Simulation summary

At the GGA-PBEsol level, Li₂CdSiSe₄ in I4̄, #82 shows an electron effective mass of 0.25 electron masses.
According to GFN1-xTB (tight binding), 4H-Si in P63/mmc (+1% biaxial strain in the (11-20) plane) has an electron effective mass of 0.39 electron masses. When unstrained Si (phase not stated) is measured, the electron mass is 0.19 m_e (light electrons (smaller of two masses)).
At the DFT-LDA level, ordered ZrS₁.₅Se₀.₅ in P3m1, #156 shows an electron effective mass of 0.69 electron masses.
At the WC level, YAl₃N₄ in P4̄3m, #215 shows an electron effective mass of 0.26 electron masses.